First-principles data

With r²SCAN, we obtain for a Ba-for-Nb substitution in B-Nb2O5 a distance between Ba and its nearest neighbor O in the +3 charge state of 2.49 Å, an off-center displacement of Ba (charge state +3) of 0.62 Å, a distance between Ba and its nearest neighbor O in the +1 charge state of 2.44 Å, an off-center displacement of Ba (charge state +1) of 0.67 Å, a distance between Ba and its nearest neighbor O in the 0 charge state of 2.43 Å and an off-center displacement of Ba (charge state 0) of 0.65 Å.